Computed values

compound; space group; case; expt.; theory; remark; result
CaLiScIn; F-43m; at the lattice parameters of CaMgScIn; -; SOGGA; -; "DOS near E_F (about ±0.2 eV) 0.731 states/eV per atom; avg. Fermi velocity v_F 3.069 10⁵ m/s"
MoSnO4; P213; -; -; PET-OMat-S (machine-learned potential); -; volume per atom 18.1 Å^3/atom
Cd4Zn2SeS3Te2; C2; -; -; Stillinger-Weber (force field); -; "transverse elastic wave velocity in the polycrystal 2.238 km/s; Θ_D (elastic) 250.6 K"
SnGe4SiN8; R3m; -; -; mBJ; -; calculated lowest direct bandgap 2.913 eV
PbGe2Si7; R3m; -; -; DFT-r2SCAN; -; "crystallographic density D_x 4.091 g/cm3; average nearest-neighbor distance ⟨d_NN⟩ 2.389 Å; lattice parameter a 3.972 Å; unit cell dimension c 48.94 Å; average of the 4 shortest interatomic distances from the Pb site 2.593 Å"
Sn2Si3; C2/m; -; -; DFT-r2SCAN; -; average nearest-neighbor distance around Si (CN = 4) 2.477 Å
Au2SiS3; Cc; -; -; DFT-PBEsol; -; average of the 4 shortest interatomic distances from the Si site 2.161 Å
BaMgOS; P63mc; -; -; DFT-PBEsol; without LO-TO splitting; ω_max(Γ) 634 cm-1
MgMn2P2; P-3m1; -; -; PET-OMat-S (machine-learned potential); -; "elastic constant C44 37.77 GPa; Voigt-Reuss-Hill Poisson ratio ν_VRH 0.398; polycrystalline longitudinal sound velocity 5.494 km/s; transverse elastic wave velocity in the polycrystal 2.264 km/s; Θ_D (elastic) 306.8 K"
LiSrP; P-6m2; -; -; sX-LDA; -; lowest ω_opt(Γ) (< 0 if imaginary) 141.3 cm-1
Mg5S2Te3; I-4m2; +1.8% shear strain between [110] and [001]; -; HSE12; -; calculated VBM–CBM gap 3.41 eV
Ti3CuN2; P63/mmc; -; -; DFT-PBEsol; without LO-TO splitting; ω_max(Γ) 591 cm-1
defect stannite ZnGa2Se4; I-42m; -; -; PBEsol on HSE06 bands+SOC; -; "electron mobility (directional average, 300 K) 658.5 cm² V⁻¹ s⁻¹; μ_e in the basal plane at 300 K 698.5 cm² V⁻¹ s⁻¹; μ_e along c at 300 K 578.3 cm² V⁻¹ s⁻¹; Tr(μ_h)/3 at T = 300 K 94.57 cm² V⁻¹ s⁻¹; in-plane (ab) hole mobility at 300 K 106.5 cm² V⁻¹ s⁻¹; mobility of holes in the c direction at 300 K 70.80 cm² V⁻¹ s⁻¹"
WNiB; Cmcm; -; -; PET-OMat-S (machine-learned potential); -; "shear modulus (VRH average) 146.2 GPa; Young's modulus (Voigt–Reuss–Hill average) 373.7 GPa; Voigt-Reuss-Hill Poisson ratio ν_VRH 0.278; polycrystalline longitudinal sound velocity 5.998 km/s; transverse elastic wave velocity in the polycrystal 3.326 km/s; Θ_D (elastic) 502.0 K"
HfBi2; P4/nmm; -; -; LDA (VWN); -; DOS near E_F (about ±0.2 eV) 0.412 states/eV per atom
SnO2; C2/m; -; SnO2 (P42/mnm): band gap = 3.7 eV (n-type); DFT-HSE06; -; calculated lowest direct bandgap 3.617 eV